First-principles data

baddeleyite (ZrO2), Os-on-Zr substitution, charge -1, spin 1/2, about C1 symmetry, nucleus: O with 1 Os at 2.01 Å and 2 Zr at 2.01 to 2.15 Å, 2.01 Å from the atom with the most spin by HSE06 -> ¹⁷O A_iso -2.86 MHz, ¹⁷O anisotropic HFCC A_aniso (A∥ = A_iso + 2A_aniso) -6.24 MHz, C_Q(¹⁷O) -3.27 MHz, η_EFG 0.55, local spin population from Voronoi analysis 0.043 electrons, site-projected net spin of p character (PAW sphere) 0.019 electrons
fully NH-covered TiN(111), with NH on the N sites that continue the bulk lattice, surface Ti atom (bonded to 3 N, and to N of the adsorbate; 0.7 Å above the adsorbate-free surface's top heavy atom) beside intact adsorbed NH2, at a coverage of 1.08/nm² by PBEsol ΔSCF on r2SCAN+rVV10 geometries (remark: its lab check passed, but had no case like this; an idealized termination; its calibration, in a metal, may not carry over; at best metastable, as a reacted form is lower; a bond of the surface opens) -> binding energy of the Ti 2p3/2 photoemission line (zero at the Fermi level, calibrated using one measured line) 455.41 eV
zinc-blende Si0.5Ge0.5, Co-on-Si substitution, an ordered alloy, charge -2, spin 3/2, about Td symmetry, nucleus: Si with 4 Ge at 2.40 to 2.41 Å, 5.53 Å from the atom with the most spin, mean of 6 alike by HSE06 (remark: the isotropic part lacks core polarization) -> ²⁹Si A-tensor principal component of least magnitude -0.32 MHz, middle principal silicon-29 HFC value by magnitude -0.36 MHz, largest-magnitude principal component of A(²⁹Si) -0.61 MHz
interstitial O near the interface of amorphous Al2O3 on amorphous InGaZnO4, 5.0 Å into the amorphous Al2O3 from interface 2, bonded to 1 O at charge +2, bonded to 3 Al at charge -2, Fermi level at the VBM of amorphous InGaZnO4, against O2 molecules by HISS (remark: one site in one model; not checked against measurements) -> formation energy for a defect charge of 0 0.60 eV
t-ZrO2 (P42/nmc) with 3.12% C on the anion sites and 3.12% compensating O vacancies (per O site), Zr32C2O60 periodic cell, no epitaxial constraint, relaxed lattice by HSE06 (remark: not checked against measurements) -> calculated E_g (counting any defect levels) 3.83 eV
GaAs(110), with one OH on each top Ga and one H on each top As, etch step *Ga + *OH + HCl(g) → *Ga-Cl + H2O(g) (HCl turning OH into H2O), 1.35 nm² cell by rev-vdW-DF2//r2SCAN+rVV10 (remark: not checked against measurements; a higher saddle may lie on the way; the saddle covers only a later part of the step; the surface is metastable, as it has a lower form) -> E_a from the initial state of the path 0.12 eV, energy of the TS referenced to the separated reactants -0.73 eV, max_(i<j) (E_j − E_i) along the reaction path, including desorption 0.50 eV
AlAs (F-43m) with Si on 1.56% of the As sites (3.4×10²⁰ cm⁻³), periodic array of neutral dopants, at the undoped r2SCAN lattice by r²SCAN (remark: not checked against measurements) -> mean Δa/a_0 (free cell) 0.022 %, (Δa/a)/N_dopant 0.64 Å3, calculated strain-induced band-gap shift (dopant lattice strain only) 0.001 eV
hexagonal GaN, S-on-N substitution next to a Li-on-Ga substitution, q = -1 by r²SCAN -> average Bader charge of 3 N atoms 2.4 Å from the defect center -1.65 e, average Bader charge of 2 Ga atoms 2.8 Å from the defect center 1.54 e, q_Bader(Ga) for one atom 2.9 Å from the defect center 1.55 e, q_Bader(Ga) for one atom 3.0 Å from the defect center 1.62 e, average Bader charge of 3 Ga atoms 3.2 Å from the defect center 1.61 e, average Bader charge of 2 Ga atoms 3.6 Å from the defect center 1.61 e
otherwise H-covered InN(0001), reaction SiH3* + H* → SiH4(g) (recombinative desorption) at two neighbouring top atoms (In-SiH3 and In-H), H on three top atoms in four, 1.30 nm² cell by HSE06-D3(BJ)//r2SCAN+rVV10 (remark: not checked against measurements; its electronic state is in doubt) -> reaction energy with products still adsorbed 0.83 eV, energy required to desorb the gaseous product 0.58 eV
amorphous InGaZnO4 with 6.9 OH per nm², band of the bend of OH bonded to Ga and In (mixed with the Hf-O stretch of OH bonded to Hf and In; the lower in wavenumber of 2 such; one mode per cell) at the reacting site before the step O-H* + O-HfCl3* → (O)2HfCl2* + HCl (earlier: HfCl4 binds at O-H and loses Cl as HCl), 1.2 nm² cell by r2SCAN+rVV10 (remark: not checked against measurements; one small patch, and a learned potential made the glass) -> IR intensity per cell with the field normal to the surface 2.0 km/mol
missing N atom near the interface of an Al2SiO5 film on GaN(0001), 6.2 Å into the GaN from interface 2, the N face, (000-1), of GaN against Al2SiO5, total charge +2, reaction: H in the N vacancy → the vacancy + H on a nearby anion by HISS (remark: one path at one site in one model; the products have a lower arrangement; not checked against measurements) -> reverse reaction barrier 1.01 eV, ΔE = E_final − E_initial 1.56 eV
aqueous Al(OH)F(H2O)-NHAl(OH)2(H2O) + HF2⁻ reaction (Al–N cleavage, AlN cluster model), explicit solvation by 3 further H2O, 1 mol dm⁻³ etchant, mechanism in which the metal first coordinates the new ligand by ωB97M-V/SMD//B3LYP-D4 (remark: this method missed its lab check; rough, as its top isn't a saddle; the metal has fewer neighbors than in many solids, so may react far more easily than its film; the metal may hold too few waters; ωB97M-V's barriers on metals are below measured ones; forms with a further bridge, which can be much lower, were left out) -> gas-phase electronic contribution to the activation free energy at 25 °C 19.1 kJ/mol, continuum solvation component of the Gibbs free energy barrier at 25 °C 45.2 kJ/mol, zero-point correction to the Gibbs free energy barrier at 25 °C -14.4 kJ/mol, ΔH_therm contribution to ΔG‡(25 °C) 2.5 kJ/mol, −TΔS contribution to ΔG‡ at 25 °C -7.9 kJ/mol
Y,Nb-codoped polar orthorhombic HfO2 (Pca2₁) with 6.25% Y and 6.25% Nb on the cation sites, biaxially strained (+2%) (001) film, single Hf28Y2Nb2O64 SQS, coherent polarization reversal, O-crossing path through Pbcm (cation planes traversed) by HSE06 on r2SCAN+rVV10 geometries (remark: not checked against measurements) -> polarization switching barrier 200.7 meV per formula unit
hydroxylated monoclinic HfO2(-111), with 2.3 terminal OH and 2.3 bridging OH per nm², reaction O-H* + GaMe3 → O-GaMe2* + CH4 (first ligand exchange), computational cell spanning 1.31 nm^2 by r2SCAN+rVV10 (remark: not checked against measurements) -> final-state energy with the by-product desorbed, referenced to the isolated reactants (best site found) -2.24 eV
rearranged amorphous SiO2 with OH, then modified by adding 5.5 HF per nm², recoil ejection of SiF3 from the surface, 23.74 eV of recoil energy imparted along the outward normal to the entire SiF3 moiety, attached via 2 Si–O bonds with its Si lying 1.77 Å beneath the topmost atom, 1.45 nm² simulation cell, 0 K, single run by r2SCAN molecular dynamics (remark: a learned potential made the glass) -> force on the SiF3 group directed back towards the surface at 69.27 fs 1.76 eV/Å, force on the SiF3 group directed back towards the surface at 84.94 fs 0.27 eV/Å, force on the SiF3 group directed back towards the surface at 101.28 fs -0.47 eV/Å, force on the SiF3 group directed back towards the surface at 117.78 fs -0.08 eV/Å
SiH4* → SiH3* + H* step on Ni-terminated δ-Ni2Si(100), indexed with b < a < c, at an Cl precoverage of 5.7 nm⁻², periodic surface cell of 1.05 square nanometres by harmonic transition-state theory on r2SCAN+rVV10//rev-vdW-DF2 (remark: the same calculation in rev-vdW-DF2 missed its lab check on clean surfaces' barriers) -> lg(k_fwd/s⁻¹) at 200 °C 9.6, lg(k_fwd/s⁻¹) at 300 °C 10.3, lg(k_fwd/s⁻¹) at 400 °C 10.7, base-10 logarithm of the per-site reverse rate constant in s⁻¹ at 300 °C and unit coverages 8.3, log10(s_r) at 300 °C, with s_r the reactive sticking coefficient without blocking by the layer 0.0
ZnS in P63mc, wurtzite structure, in tension along [10-10], other stresses relaxed by r²SCAN -> volumetric strain at a tensile strain of 15% 7.0 %, volumetric strain at a tensile strain of 15.4% 7.4 %, volumetric strain at a tensile strain of 15.8% 7.6 %, volumetric strain at a tensile strain of 17.5% 9.1 %, volumetric strain at a tensile strain of 20% 14.2 %
Al(C2H5)3* → Al(C2H5)2* + C2H5* over RhAl(110) terminated by Al and Rh, Cl precoverage 5.9 nm⁻², periodic surface cell of 1.01 square nanometres by harmonic transition-state theory on optB88-vdW//rev-vdW-DF2 (remark: the same calculation in rev-vdW-DF2 missed its lab check on clean surfaces' barriers; the saddle has no imaginary mode on a rigid slab; the layer rearranges into a higher form than its reference, and a lower one may exist; any barrier to entering the layer is left out; may be too fast, as any rise to the separated fragments isn't counted) -> log10(s_r) at 300 °C, with s_r the reactive sticking coefficient without blocking by the layer -0.3
Pt diffusion along the coincidence interface of Cu(111) with bcc Ta(110), matched at 14:10 surface cells, rotated by 10.2°, Ta strained by 3.1% and -2.7% by GGA-PBEsol (remark: the same calculation in r2SCAN missed its lab check; an idealized interface; may depend on the cell's width) -> diffusion barrier of the Pt_CuV_Cu pair along [-101] 1.27 eV, diffusion barrier of the Pt_CuV_Cu pair along [1-21] 1.27 eV
Ru(C2H5)Cp(CO)2* → Ru(C2H4)Cp(CO)2* + H* on Ru(10-15) precovered with 8.9 CO per nm², periodic surface cell of 1.69 square nanometres by rev-vdW-DF2 (remark: this method missed its lab check on clean surfaces' barriers) -> E_a from the adsorbed reactant 1.02 eV
amorphous gallium zinc oxide with an atomic Ga:Zn ratio of 2:1, Ga atom (bonded to 4 O; 3.27 Å from the defect) at an O vacancy (charge +2; the missing O was bonded to 3 Ga; nearest metals Ga at 2.5 Å, Ga at 3.3 Å, Zn at 3.3 Å, Zn at 3.4 Å and Ga at 3.5 Å) by r²SCAN (remark: not checked against measurements; a learned potential made the glass; includes a lasting rearrangement of the glass; without the cell's charged background, about 0.2 eV higher per unit of positive charge; with the core hole its sign may differ) -> Ga 1s binding energy shift in the initial-state approximation, relative to the Ga mean in the pristine film 0.82 eV, initial-state contribution to the Ga 1s binding energy shift, referenced to the same atom with no defect present 0.47 eV
hydroxylated α-Al2O3(0001), with 15.3 bridging OH per nm², reaction O-H* + Zr(OMe)4 → O-Zr(OMe)3* + MeOH (first ligand exchange), 1.37 nm² cell by rev-vdW-DF2//r2SCAN+rVV10 (remark: not checked against measurements) -> ΔE_ads of the pre-reaction complex (negative when bound) -1.79 eV, energy of reaction ΔE_r (reactants and products both separated) -1.32 eV, final-state energy with the by-product desorbed, referenced to the isolated reactants (best site found) -1.40 eV, reaction energy ΔE_r before product desorption, referenced to the separated reactants -2.06 eV, ΔE_des (gaseous product) 0.74 eV
reactant complex (RC) for ReF6 + (CH3)3CNH2 → Re((CH3)3CNH)F5 + HF (protolysis, gas phase), doublet spin state by ωB97X-D3(BJ) -> rhenium–fluorine distance for the bond that the reaction cleaves 1.88 Å, Mayer bond order (MBO) of the Re–F bond cleaved during the reaction 0.92, hydrogen–nitrogen distance for the bond that the reaction cleaves 1.02 Å, Mayer bond order (MBO) of the H–N bond cleaved during the reaction 0.95, r(Re–N) for the bond made in the reaction 2.21 Å, Re–N Mayer BO (bond made in the reaction) 0.61
gas-phase protolysis NiCp2 + HBr → NiCpBr + CpH by PW6B95-D3(BJ)//ωB97X-D3(BJ) (remark: the same calculation in ωB97M-V missed its lab check on transition metals' reaction enthalpies) -> reaction enthalpy ΔH_r (298 K) -3.7 kJ/mol
the aqueous equilibrium [Al(H2O)6]³⁺ + C2H4NO2⁻ ⇌ [Al(C2H4NO2)(H2O)4]²⁺ + 2 H2O, ligand, in any protonation state: glycinate by PBE0-D3(BJ)/SMD//B3LYP-D4 with no outer waters (remark: the same calculation in ωB97M-V/SMD missed its lab check; the method's mean absolute error on like measurements is 10.0 log units) -> common logarithm of the equilibrium binding constant at 25 °C 20.4
reaction Ir(CH2CHCH2)(CO)3(g) + HCHO(g) → Ir(s) + CH2CCH2(g) + 4 CO(g) + 3/2 H2(g) by optB88-vdW//rev-vdW-DF2 (remark: this method missed its lab check, putting depositions too far uphill) -> reaction energy (electronic) 3.52 eV, reaction free energy at 200 °C with each gas at 1 bar 0.06 eV, reaction free energy at 300 °C with each gas at 1 bar -0.56 eV, reaction free energy at 400 °C with each gas at 1 bar -1.17 eV
Sb on Bi's site in free-standing monolayer BiOCl by HSE06 (remark: not checked against measurements) -> formation energy of the neutral defect relative to solid Sb and solid Bi 0.25 eV
Ta2AlC in P63/mmc, Hf on Al's site by r²SCAN -> magnetic moment on the Hf atom 0 Bohr magnetons, Ω_rel 7.5 Å3, d_min(Hf-Ta) 2.91 Å, d_min(Hf-Al) 3.05 Å
additional phosphorus atom in the amorphous MoN matrix, starting positions at the largest voids, after relaxation, mean over sites by PBEsol on r2SCAN geometries (remark: the same calculation in r2SCAN missed its lab check; a learned potential made the glass; single hops understate the barrier to diffusion) -> minimum single-hop barrier 1.66 eV, saddle-point energy of the lowest-barrier hop relative to bulk P 1.67 eV
parallel bilayer of CdI2-type ZnCl2 on PtS2 in AbC AbC stacking, site order bottom to top, uppercase = anion, coherently strained layers by HSE06 on r2SCAN+rVV10 geometries (remark: not checked against measurements) -> calculated E_g 2.67 eV
an In dangling bond (backed by two As and one O) near the interface of HfO2 on In-terminated InAs(001), 0.3 Å into the InAs from interface 1, the upper cation-terminated (001) face of InAs against HfO2, total charge 0, reaction: In• + NH3 → In-NH2 + H by LC-ωPBE (remark: one path at one site in one model; the released atom ends up bonded, not free; not checked against measurements) -> E_TS relative to neutral DB + NH3(g) 1.86 eV, final-state energy, E_FS, with the bare neutral dangling bond and NH3 in the gas phase as the energy zero 0.90 eV
amorphous In-Ga-Zn oxide (In:Ga:Zn = 10:1:1), In atom (bonded to 5 O; 3.77 Å from the defect) at an O vacancy holding one H (charge -1; as H on metal; the missing O was bonded to 3 In; nearest metals In at 1.8 Å, In at 2.2 Å, In at 2.2 Å, In at 2.9 Å and In at 3.6 Å) by r²SCAN (remark: not checked against measurements; a learned potential made the glass; it may ionize in a larger cell; metals trap two of the electrons, and in HSE06 such forms are almost never as stable as charge +1; without the cell's charged background, about 0.2 eV higher per unit of positive charge; with the core hole its sign may differ) -> In 1s binding energy shift in the initial-state approximation, relative to the In mean in the pristine film -0.17 eV, initial-state contribution to the In 1s binding energy shift, referenced to the same atom with no defect present -0.03 eV